{"compound": "CuIn2PSe2", "space_group": "I-4m2", "system": "at 8 GPa", "method": "evGW0@r2SCAN", "calculated lowest direct band-gap energy E_dir [eV]": 0.560}
{"compound": "SrPtWO6", "space_group": "P312", "system": "with the lattice vectors of BaPtWO6", "method": "HSE", "calculated lowest direct band-gap energy E_dir [eV]": 3.425}